Calculated properties

With r²SCAN, we obtain for Cu6SnO8 (space group Fm-3m) a formation enthalpy of -0.94 eV/atom.
Calculations on ZnSc2O4 (space group Fd-3m) with HSE06 yield a formation enthalpy of -3.08 eV/atom.
With HSE06, we obtain for Sc2CSe (space group R-3m) a formation enthalpy of -1.34 eV/atom.
Calculations on KIn2Sb2 (space group C2/m) with r2SCAN+rVV10 yield a formation enthalpy of -0.34 eV/atom.
In the lab, Mg2SiO4 (Pnma) shows a formation enthalpy of -2174 kJ/mol (298 K). With HSE06, we obtain for forsterite (Mg2SiO4) (space group Pnma) a formation enthalpy of -2.93 eV/atom.
With r²SCAN, we obtain for HgZnO2 (space group R-3m) a formation enthalpy of -0.96 eV/atom.
With r²SCAN, we obtain for aluminate sodalite Sr4Al6O12S a formation enthalpy of -3.24 eV/atom.
With r²SCAN, we obtain for K3Pt6AuB2 (space group R-3m) a formation enthalpy of -0.40 eV/atom.
With HSE06, we obtain for CuAlSnSe4 (space group I-4) a formation enthalpy of -0.63 eV/atom.
Calculations on CsInP2S7 (space group C2) with HSE06 yield a formation enthalpy of -0.62 eV/atom.
Calculations on Y6O (space group R-3) with r²SCAN yield a formation enthalpy of -0.87 eV/atom.
With r2SCAN+rVV10, we obtain for Ni7PtSi8 (space group P-1) a formation enthalpy of -0.51 eV/atom.
Calculations on HfSn9O20 (space group C2/m) with r²SCAN yield a formation enthalpy of -2.05 eV/atom.
Calculations on ScPdGa (space group Pnma) with r²SCAN yield a formation enthalpy of -0.89 eV/atom.
Calculations on NaSrHg (space group I4/mmm) with r2SCAN+rVV10 yield a formation enthalpy of -0.35 eV/atom.
With r²SCAN, we obtain for BaNiF4 (space group Cmc21) a formation enthalpy of -3.24 eV/atom.
With r²SCAN, we obtain for Ti3Co4Cu (space group R-3m) a formation enthalpy of -0.28 eV/atom.
Calculations on MnNi4 (space group I4/m) with r²SCAN yield a formation enthalpy of -0.11 eV/atom.
Experiment gives FeAl2 (P-1) a formation enthalpy of -18.9 kcal/mol (298 K). With r²SCAN, we obtain for MoSi2-type FeAl2 (space group I4/mmm) (non-spin-polarized) a formation enthalpy of -0.25 eV/atom.
Calculations on CoIn7Ga8Al16O48 (space group C2) with r²SCAN yield a formation enthalpy of -2.50 eV/atom.
With r2SCAN+U, we obtain for Li2CuW2O8 (space group P-1) a formation enthalpy of -2.09 eV/atom.
With r2SCAN+rVV10, we obtain for MgScAlO4 (space group P21/m) a formation enthalpy of -3.45 eV/atom.
Calculations on CuGeAsS (space group Pmn2_1) with r²SCAN yield a formation enthalpy of -0.26 eV/atom.
With r2SCAN+rVV10, we obtain for RuIn3Al8Sb12 (space group P1) a formation enthalpy of -0.12 eV/atom.
Calculations on YScIn (space group P6_3/mmc) with r2SCAN+rVV10 yield a formation enthalpy of -0.49 eV/atom.
Calculations on SmNiSi3 (space group I4mm) with r²SCAN yield a formation enthalpy of -0.64 eV/atom.
With rev-vdW-DF2, we obtain for TiSe3 (space group P21/m) a formation enthalpy of -0.86 eV/atom.
Calculations on RuCuZn2 (space group Fm-3m) with r²SCAN yield a formation enthalpy of -0.05 eV/atom.
Calculations on A15 Ta3Sb with r2SCAN+rVV10 yield a formation enthalpy of -0.19 eV/atom.
Calculations on PbTiTeO6 (space group P312) with r²SCAN yield a formation enthalpy of -1.93 eV/atom.
Calculations on Co2AuTe4 (space group C2/m) with r2SCAN+rVV10 yield a formation enthalpy of -0.04 eV/atom.
With r²SCAN, we obtain for LiTbCu2P2 (space group P-3m1) a formation enthalpy of -0.92 eV/atom.